Calculated properties

a learned potential, quasi-harmonic to first order, on a structure that the potential relaxed and DFT didn't gives rhombohedral Mg$_2$SeS (R-3m) a thermal expansion along c at 300 K by a learned potential of 16.0 10⁻⁶/K.